First-principles data

## [Ga(NH3)2(H2O)4]3+ in water, octahedral, S = 0
B3LYP-D4/C-PCM with 12 explicit outer waters results
mean gallium–ammonia bond length: 2.050 angstrom
Ga–water bond distance (avg.): 2.031 angstrom
number of solute–outer water hydrogen bonds with the solute as donor: 11
number of H-bonds accepted from outer-shell waters: 2

## diamond cubic silicon in Fd-3m, substitutional Fe atom (Fe_Si), charge -1, spin 5/2, about Td symmetry, nucleus: Si with 4 Si at 2.35 to 2.36 Å, 5.94 Å from the atom with the most spin, mean of 12 alike
DD-PBE0 on HSE06 geometries results
remark: the isotropic part lacks core polarization
isotropic HFCC of ²⁹Si: -3.51 MHz
²⁹Si dipolar hyperfine coupling T (A∥ = a_iso + 2T): -0.57 MHz

## gas-phase ion-pair formation e⁻ + SnMe(NH2)3 → Sn(NH2)3⁺ + CH3⁻ + e⁻
CCSD(T)//ωB97X-D3(BJ) results
remark: not checked against measurements; a structure keeps a stray imaginary mode
thermochemical threshold E_th(0 K): 9.39 eV

## dissociative electron attachment to gas-phase AuCl(NH3) producing AuCl⁻ and NH3
r2SCAN-D4//ωB97X-D3(BJ) results
remark: not checked against measurements
thermochemical threshold E_th(0 K): -0.19 eV

## Mo(PhEt)2 adsorbed on Mo(321), PhEt: ethylbenzene
rev-vdW-DF2 results
remark: this method missed its lab check
adsorption energy, with more negative values meaning stronger binding: -5.75 eV
formation energy relative to Mo(s), CH4(g) and H2(g): 10.59 eV

## gas-phase DI channel e⁻ + WOBr4 → 2e⁻ + WOBr3⁺ + Br
r2SCAN-D4//ωB97X-D3(BJ) results
remark: not checked against measurements
thermochemical threshold E_th(0 K): 9.93 eV

## gaseous HfH2Cl2, name: dichlorodihydridohafnium
ωB97X-D3(BJ) results
charge on the Hf atom from Hirshfeld population analysis (HPA): 0.68 e
Hirshfeld charge per H atom: -0.17 e
Hirshfeld charge per Cl atom: -0.17 e

## Al(C2H5)3Br surface species on an Al3Ti(110) slab with aluminum termination
RPBE//rev-vdW-DF2 results
remark: the same calculation in rev-vdW-DF2 missed its lab check
ΔE_form (ref. Al(s), HBr(g), CH4(g), H2(g)): 3.75 eV

## RuAl in Pm-3m, Cl trapped at a vacancy of Ru, Cl next to 8 Al and 3 Ru, including the vacancy's formation, Cl taken from Cl2 gas, removed Ru referred to the pure element
PBEsol on rescaled r2SCAN geometries results
remark: not checked against measurements
E_sol (no ZPE): 2.66 eV
ZPE-corrected solution energy (ZPE from r2SCAN): 2.67 eV

## amorphous In-Ga oxide (In:Ga = 1:1), O atom (bonded to 3 Ga; 3.23 Å from the defect) at an O vacancy holding one H (charge -1; as H on metal; the missing O was bonded to 1 In and 2 Ga; nearest metals Ga at 1.9 Å, Ga at 2.0 Å, In at 2.2 Å, In at 3.1 Å and Ga at 3.2 Å)
DFT-r2SCAN results
remark: such values missed their lab check; a learned potential made the glass; it may ionize in a larger cell; metals trap two of the electrons, and in HSE06 such forms are almost never as stable as charge +1
¹⁷O NMR quadrupolar coupling parameter C_Q: 5.47 MHz
electric field gradient asymmetry parameter: 0.55

## H-transfer step from adsorbed CH3C(O)NCH2 to the Ni(111) surface, CH3C(O)NCH2* → CH3C(O)NCH* + H*
rev-vdW-DF2 results
remark: not checked against measurements
surface reaction energy ΔE, each adsorbate in its own cell: 0.06 eV

## tantalum nitride (TaN) in P-6m2, brittle cleavage parallel to the (0001) crystallographic plane, WC-type phase, step-like cut, periodic cell of 2.94 × 5.09 Å²
RPBE on rescaled r2SCAN geometries results
remark: not checked against measurements; may be of another magnetic state
work of cleavage into two relaxed surfaces with the energetically most favourable structure found at the r2SCAN level: 5.66 J m-2